Simulation summary

Compound  System  Theory  new Ge-O bond length in the product [Å]  new Ge-H bond length in the product [Å]
hydrogen-terminated germanium (110) with one Ge-H bond per top-layer atom  etch step (*Ge)(*GeH)GeF2 + H2O(g) → (*Ge)GeF2(OH) + *GeH2 (H2O breaking the Ge-Ge chain bond; once the site has reacted with 1 HF), A_cell = 1.36 nm²  r²SCAN+rVV10  1.78  1.53